Simulation summary

[r2SCAN+SOC] ordered Mo0.25W0.75Te2 (#6) (remark: doubtful: it includes the strain energy of another functional's geometry): energy of mixing from MoTe2 and WTe2 in the P21/m structure = -0.193 meV/atom